Q: What does r²SCAN give for TiAg2Al5 in P4/mmm?
A: The net moment is 0.00 μB/atom.

Q: What does r²SCAN+rVV10 give for HgBe3Te4 in I-42m?
A: The net moment is 0.00 μB/atom.

Q: What does r²SCAN+rVV10 give for Ba2PdGeSi2 in P21?
A: The net moment is 0.00 μB/atom.

Q: What does rev-vdW-DF2 give for PtTe in R-3m?
A: The net moment is 0.00 μB/atom.

Task: estimate the r²SCAN result for Y2Pd in I4/mcm (remark: the magnetic order is undecided).
Answer: net moment 0.50 μB/atom

Q: What does r²SCAN give for CaNd2Os3Si9 in I4mm (remark: 4f moments left out)?
A: The net moment is 0.00 μB/atom.

Task: estimate the r²SCAN result for LaNi2Ir3 in P6/mmm.
Answer: net moment 0.00 μB/atom

Task: estimate the r²SCAN+rVV10 result for ordered CaTe0.5S0.5 in P6_3/mmc.
Answer: net moment 0.00 μB/atom

Q: What does r²SCAN give for AlZr3Ge2Te3 in Pmmn?
A: The net moment is 0.00 μB/atom.

Task: estimate the r²SCAN result for Tl3W2O8 in R-3m.
Answer: net moment 0.00 μB/atom

Q: What does r²SCAN give for MnFeSb in F-43m?
A: The net moment is 0.67 μB/atom.

Task: estimate the r²SCAN+rVV10 result for ordered CuHg0.5Zn2.5AlTe5 in C2.
Answer: net moment 0.00 μB/atom

Q: What does r²SCAN give for CsNi2B2 in P21/c?
A: The net moment is 0.00 μB/atom.

Q: What does r²SCAN give for La4Ti26N39 in P-1?
A: The net moment is 0.00 μB/atom.

Q: What does r²SCAN give for Al2V3O8 in P4_32_12?
A: The net moment is 0.00 μB/atom.

Task: estimate the r²SCAN result for ZrTaO3F3 in Pnma.
Answer: net moment 0.00 μB/atom

Task: estimate the r²SCAN result for KPt4Ge12 in Im-3.
Answer: net moment 0.00 μB/atom

Q: What does r²SCAN+U give for NiHf11O24 in P-1?
A: The net moment is 0.00 μB/atom.

Q: What does r²SCAN+U+rVV10 give for ordered Na0.4Li0.6FeO2 in P2_1/m?
A: The net moment is 0.00 μB/atom.

Q: What does r²SCAN+rVV10 give for Cu2MgSiSe3S in Pmn2_1?
A: The net moment is 0.00 μB/atom.

Q: What does r²SCAN give for KAlO2 (potassium aluminate) in I-42d?
A: The net moment is 0.00 μB/atom.

Task: estimate the HSE06+D3 result for ordered HgIn0.5Ga0.5AlS4 in P-4.
Answer: net moment 0.00 μB/atom

Task: estimate the r²SCAN+rVV10 result for Sr3Pt2Sb2IF in R3m.
Answer: net moment 0.00 μB/atom

Q: What does r²SCAN give for Na2SrHf2N4 in R-3m?
A: The net moment is 0.00 μB/atom.

Task: estimate the r²SCAN+rVV10 result for TcTe7S4O27Cl in P1 (remark: the magnetic order is undecided).
Answer: net moment 0.10 μB/atom

Q: What does r²SCAN+rVV10 give for Ag2Al2Te3S in C2?
A: The net moment is 0.00 μB/atom.

Task: estimate the GGA-PBEsol result for Sc2CoRu2Si in Cmcm.
Answer: net moment 0.00 μB/atom

Task: estimate the r²SCAN result for RhPtB2 in C2/m.
Answer: net moment 0.00 μB/atom

Q: What does r²SCAN give for LiMgSn2Ta3WO16 in P1?
A: The net moment is 0.00 μB/atom.

Q: What does r²SCAN give for Sn2Ta2O7 in P2/c?
A: The net moment is 0.00 μB/atom.

Q: What does r²SCAN give for Fe5Co2Al in Pmma?
A: The net moment is 2.15 μB/atom.

Q: What does r²SCAN+rVV10 give for Ca5YWO5NF6 in P1?
A: The net moment is 0.00 μB/atom.